formula & space group & system & theory & result & experiment \\
\hline
Li7VO4F4 & F-43m & - & r2SCAN & crystal density 2.43 g/cm^3; cohesive energy (E_coh) 4.74 eV atom⁻¹ & - \\
orthorhombic CsNi₂F₆ & Imma, orthorhombic & - & r²SCAN+U & crystal density 4.51 g/cm^3 & - \\
LiCu3O4 & P-1 & - & r2SCAN & largest atomic magnetic moment 0.42 Bohr magnetons; magnetic polarization J 0.00 T; absolute value of the spin polarization at E_F 0.0 %; ferromagnetic stabilization energy relative to the lowest competing magnetic order -19 meV per magnetic atom & - \\
rhombohedral Rb₃Zn₂F₇ & R3m, rhombohedral & - & r2SCAN & net magnetic moment μ 0.0 μB/atom & - \\
UMoO5 & P2221 & - & r²SCAN+rVV10 & crystal density 7.12 g/cm^3; cohesive energy (E_coh) 6.60 eV atom⁻¹ & - \\
AlF3 & Cmmm & compare: structure & RPBE & electronic band gap from the Hammer–Hansen–Nørskov (RPBE) functional 7.33 eV & AlF3 (R-3c): band gap 11.0 eV (approximate value) \\
hexagonal Li₃Mg₃GaGe₂ & P6̄2m, hexagonal & - & PBE & net magnetic moment μ 0.0 μB/atom & - \\
tetragonal SiCO₄ & I4̄, tetragonal & - & HSE06 & theoretical min. direct gap 9.53 eV & - \\